First-principles data

C10H14Cu2I2N4Se2 (space group P21/c), I vacancy, in equilibrium with the phases into which the crystal would decompose; r2SCAN+rVV10 with HSE06 band edges; midgap formation energy: 1.81 eV